First-principles data

- CaSi2 (space group No. 166), calcium antisite on the silicon site (Ca_Si), site of multiplicity 6 and symmetry 3m, lowest such form found: r2SCAN + dilute-defect thermodynamics with r2SCAN vibrations (remark: not checked against measurements) log10 of the equilibrium defect concentration per lattice site at 400 °C in the stoichiometric crystal -28.7, log10 of the equilibrium defect site fraction (per lattice site) at 400 °C, 0.2 at.% Ca excess -15.5, log10 of the equilibrium defect site fraction (per lattice site) at 400 °C, 0.2 at.% Si excess -35.4
- a-InGaZnO4, O atom (bonded to 1 In, 1 Ga and 2 Zn; 3.96 Å from the defect) at interstitial H (charge +1; as a hydroxyl; nearest metals Ga at 2.4 Å, Ga at 2.5 Å, Zn at 2.7 Å, Ga at 3.0 Å and Ga at 3.1 Å): r2SCAN (remark: such values missed their lab check; a learned potential made the glass) NQCC C_Q for ¹⁷O 3.08 MHz, EFG asymmetry parameter η 0.17
- molybdenum thermal ALD on the Mo(110) surface by alternating Mo(C6H6)(CO)3 and H2 pulses, doses: 10 Pa for 2 s then 100 Pa for 10 s, with 5 s purges: a mean-field microkinetic model on RPBE//rev-vdW-DF2 (worse than guessing on published processes) (remark: this model missed its lab check; the model has no sink for the precursor's carbon, so any that stays limits growth; self-limited growth, with solid Mo2C favoured; growth that counts as self-limited may still rise with the dose) net Mo gain per ALD cycle at a substrate temperature of 200 °C 20 atoms/nm²
- CaSi (space group Cmcm), off-center N on Si's site: LAK + defect scattering theory (remark: not checked against measurements) Tr(Δρ0)/(3c) (c → 0) 60.6 μΩ cm per at.%
- chlorine-terminated Si(001)-2×1 surface with SB steps in the rebonded configuration, reaction GeH2(g) + Cl* → GeH2Cl* (insertion in a surface bond) at a surface Si atom that is rebonded to a step, 4.73 nm² supercell: transition-state theory on r2SCAN+rVV10 (remark: not checked against measurements) log k (base 10, s⁻¹) referenced to the adsorbed state, T = 800 °C 7.7, log k (base 10, s⁻¹) referenced to the adsorbed state, T = 1000 °C 8.6
- TiSi2 (space group No. 70), interstitial phosphorus (P_i), preferred site, P from PH3 with H2 evolution: r2SCAN+rVV10 on rescaled r2SCAN geometries (remark: not checked against measurements; a lower, broken-up form of the interstitial isn't counted) dissolution energy neglecting zero-point vibrations 2.07 eV, ZPE-corrected solution energy (ZPE from r2SCAN) 1.88 eV
- atomic O adsorbed on bare IrO2(110), coverage 0.83 per nm²: RPBE (remark: the thin slab distorts) shortest adsorbate–surface O–Ir distance 1.78 Å
- the gas-phase dissociative electron attachment e⁻ + GaMe2(CH2Ph) → GaMe2 + CH2Ph⁻: ωB97M-V//ωB97X-D3(BJ) (remark: not checked against measurements) thermodynamic threshold (T = 0 K) 1.87 eV
- non-polar Pbcn phase of HfO2 with 6.25% of the cations replaced by Ca and 6.25% by Mo, zero external stress, random alloy modelled by one Hf28Ca2Mo2O64 SQS: r2SCAN+rVV10 (remark: not checked against measurements) min(apc, bpc, cpc) 4.919 Å, bpc (apc ≤ bpc ≤ cpc) 5.199 Å, longest pseudocubic lattice constant 5.705 Å
- the gas-phase dissociative ionization e⁻ + MoCl5(NH2) → MoCl4(NH2) + Cl⁺ + 2 e⁻: r2SCAN-D4//ωB97X-D3(BJ) (remark: not checked against measurements) thermodynamic threshold (T = 0 K) 14.46 eV
- a free-standing (010) film of 2 cation layers cut from non-polar orthorhombic (Pbcn) Hf0.5Zr0.5O2, indexed on a 4.9 × 5.7 × 5.2 Å cell, Hf and Zr in alternate planes, bare: r2SCAN+rVV10 (remark: not checked against measurements; it may have no barrier to the lower form; only metastable) cation layer 1 effective coordination number (layers numbered from the higher-vacuum-level side) 4.9, cation layer 2 effective coordination number (layers numbered from the higher-vacuum-level side) 4.9
- antipolar o-HfO2 (010) film (Pbca, freestanding, 6 cation layers thick), indexing cell 10.0 Å × 5.2 Å × 5.0 Å, H2O uptake of 5 per 50 Å² per side: r2SCAN+rVV10 (remark: not checked against measurements; some molecules are loosely bound and turn easily; sensitive to the arrangement of H; the k-mesh can miss a band edge) average ionization potential of the two surfaces 5.97 eV, electron affinity E_vac − EC (avg. of both sides) 1.00 eV, computed E_gap (counting any surface states) 4.97 eV